r²SCAN+rVV10 on rescaled r²SCAN geometries run on hexagonal NbSi2 (P6222), C bound to the Nb vacancy, C coordinated by 4 Si (remark: not checked against measurements) finished: binding energy Eb between the vacancy and the C interstitial (zero-point vibrations omitted, positive if binding is favourable) = 1.05 eV, energy released when the vacancy captures an interstitial C atom (positive if exothermic, with r²SCAN zero-point correction) = 1.04 eV
r²SCAN+rVV10 on rescaled r²SCAN geometries run on TiSi2 (Cmcm), C trapped at a vacancy of Si, the lowest of the inequivalent Si sites, C next to 2 Si and 2 Ti (remark: not checked against measurements) finished: binding energy Eb between the vacancy and the C interstitial (zero-point vibrations omitted, positive if binding is favourable) = 1.25 eV, energy released when the vacancy captures an interstitial C atom (positive if exothermic, with r²SCAN zero-point correction) = 1.30 eV
PBEsol on rescaled r²SCAN geometries run on hexagonal Ti2AlN (P63/mmc), C bound to the Al vacancy, C coordinated by 3 Ti and 2 Al (remark: not checked against measurements; the lowest interstitial has a host atom off its site, which may take a high barrier to reach; in the undisturbed crystal it would dissolve less, bind to vacancies more strongly and perhaps move faster; a site further from the vacancy may bind it more) finished: binding energy Eb between the vacancy and the C interstitial (zero-point vibrations omitted, positive if binding is favourable) = -0.01 eV, energy released when the vacancy captures an interstitial C atom (positive if exothermic, with r²SCAN zero-point correction) = 0.03 eV